Computed values

CuAl$_{3}$ (space group Cmmm)
functional: PBEsol
aggregate shear-wave velocity V$_{S}$: 3.541 km/s
Debye temperature from elastic constants: 481.4 K

VSe$_{2}$, freestanding sheet, biaxially strained in plane by +2.4%
functional: SevenNet-0 (machine-learned potential)
remark: not the ground state
lowest optical phonon frequency at Γ (imaginary shown as negative): 112.2 cm^-1

ordered Sn$_{0.25}$Si$_{0.25}$Ge$_{0.5}$ (space group R3m)
functional: r²SCAN
atomic volume: 24.9 Å^3/atom

zinc-blende NbN (space group F-43m)
functional: PBE
E$_{f}$: -0.74 eV atom⁻¹
measured: NbN (phase not stated): formation enthalpy -235.1 kJ/mol (298 K)